Simulation summary

Zn4MnOS4 in Cm | r²SCAN | absolute value of the nuclear quadrupole coupling constant of oxygen: 2.15 MHz | position of the highest-frequency peak in the oxygen NQR spectrum: 0.616 MHz
monoclinic BeV₂O₆ in C2/c, No. 15 | r²SCAN | first-neighbor distance r(Be–O): 1.62 Å | first-neighbor distance r(V–O): 1.65 Å